DFT results

Within r2SCAN+D3(BJ), a nanosheet of Ge₂P₂Te (two layers, parallel, P over Ge) is found to have a D(E) averaged from about 0.2 eV below to about 0.2 eV above E_F of 0.369 states/eV per atom.
Within PBE+D3(BJ), a nanosheet of NbSe₂ (two layers, turned 180°, Se over Nb) is found to have a D(E) averaged from about 0.2 eV below to about 0.2 eV above E_F of 0.891 states/eV per atom and a bilayer E_bind per unit area of 0.542 J/m².
A nanosheet of VS₂ (two layers, parallel, S over S) was studied in DFT (LDA), where its D(E) averaged from about 0.2 eV below to about 0.2 eV above E_F equals 0.968 states/eV per atom and its largest local spin magnetic moment μ_spin equals 0.000 μB.
A nanosheet of VAsBr (two layers, parallel, As over a hollow) was studied in PBE+D3(BJ), where its D(E) averaged from about 0.2 eV below to about 0.2 eV above E_F equals 0.632 states/eV per atom, its electron spin polarization in an energy window around E_F equals -19.99 %, its largest local spin magnetic moment μ_spin equals 0.744 μB and its bilayer E_bind per unit area equals 0.568 J/m².
Within r2SCAN+D3(BJ), a nanosheet of TaS₂ (two layers, turned 180°, S over Ta) is found to have a D(E) averaged from about 0.2 eV below to about 0.2 eV above E_F of 0.516 states/eV per atom and a bilayer E_bind per unit area of 0.417 J/m².
A nanosheet of In₂Te₃ (two layers, parallel, Te over In) was studied in DFT (LDA), where its D(E) averaged from about 0.2 eV below to about 0.2 eV above E_F equals 0.550 states/eV per atom.
A nanosheet of GeSb₂S₄ (two layers, turned 180°, S over Sb) was studied in MS2, where its D(E) averaged from about 0.2 eV below to about 0.2 eV above E_F equals 0.063 states/eV per atom.
Within DFT (LDA), a sheet of HfSTe (two layers, turned 180°, Te over Te) is found to have a D(E) averaged from about 0.2 eV below to about 0.2 eV above E_F of 0.247 states/eV per atom.
Within PBE+D3(BJ), a sheet of InBiPBr (two layers, parallel, Bi over Br) (remark: doubtful) is found to have a D(E) averaged from about 0.2 eV below to about 0.2 eV above E_F of 0.214 states/eV per atom.
Within PBE+D3(BJ), a nanosheet of ZrSeTe is found to have a D(E) averaged from about 0.2 eV below to about 0.2 eV above E_F of 0.264 states/eV per atom.
A nanosheet of CdSiSeTe₂ was studied in DFT (LDA) (remark: doubtful), where its D(E) averaged from about 0.2 eV below to about 0.2 eV above E_F equals 0.377 states/eV per atom.
A nanosheet of In₂GaSe₄ was studied in PBE+D3(BJ), where its D(E) averaged from about 0.2 eV below to about 0.2 eV above E_F equals 0.439 states/eV per atom.